Computed values

At the r2SCAN level, a Ga atom (with a share of the trapped electrons; neighbours O at 1.90, 1.92 and 1.92 Å; nearest metal Ga at 2.60 Å; 2.77 Å from the defect) at an O vacancy holding one H (charge -1; as H on metal; the missing O was bonded to 1 In and 2 Ga; nearest metals Ga at 1.8 Å, Ga at 2.0 Å, In at 2.4 Å, Ga at 2.8 Å and In at 3.1 Å) in amorphous In-Ga oxide (In:Ga = 2:1) (remark: such values missed their lab check; a learned potential made the glass; it may ionize in a larger cell; metals trap two of the electrons, and in HSE06 such forms are almost never as stable as charge +1; the sign means little, as η is near 1) shows a ⁷¹Ga QCC (C_Q) of 16.0 MHz and a η$_{Q}$ of 0.99.

At the HSE06 on r²SCAN geometries level, an H atom (of a hydroxyl; nearest O at 0.990 and 1.78 Å; its O has Ga at 1.92 Å (which has 4 O), Ga at 1.94 Å (5 O)) at interstitial H (charge +1; as a hydroxyl; nearest metals Ga at 2.4 Å, Ga at 2.4 Å, Ga at 2.6 Å, Ga at 2.9 Å and Ga at 2.9 Å) in amorphous Ga-Zn oxide (Ga:Zn = 2:1) (remark: such values missed their lab check, which had only other elements; a learned potential made the glass; includes a lasting rearrangement of the glass) shows a ²H quadrupole coupling C_Q (eQV_zz/h) of 0.218 MHz and a η$_{Q}$ of 0.10.

According to r2SCAN, V$_{\mathrm{O}}$-Ca$_{\mathrm{Hf}}$ in monoclinic HfO$_{2}$ (oxygen site having 3 hafnium neighbours, mean distance 2.08 Å, excess of spin-up over spin-down worth 0 μB at charge +2 and 1 μB at charge +1, charge +1 relaxed to a metastable form) (remark: one charge is never the lowest (negative U); one vibration describes it poorly; such values missed their lab check) has a ħΩ (charge +2, +2/+1 configuration coordinate) of 64 meV, a S (q = +1, from the q = +2 geometry) of 85 and a ħΩ (charge +1, +2/+1 configuration coordinate) of 42 meV.

At the PBEsol ΔSCF on r²SCAN+rVV10 geometries level, a surface Al atom (bonded to 3 O, and to F of the adsorbate; 0.3 Å above the adsorbate-free surface's top heavy atom; Al-O 1.68 to 1.78 Å, Al-adsorbate F 1.89 Å) beside intact adsorbed SF4 on Al$_{2}$O$_{3}$(0001) (α phase, clean surface) (adsorbed at a surface density of 0.73 × 10¹⁴ per cm²) (remark: its lab check passed, but had no case like this; partly dissociated, with a bond stretched by over 18%; its calibration, in a metal, may not carry over; at best metastable, as a reacted form is lower) shows an E$_{B}$(Al 2p3/2) (adsorbate-free surface E$_{vac}$ = 0, calibrated to one experimental line) of 79.29 eV.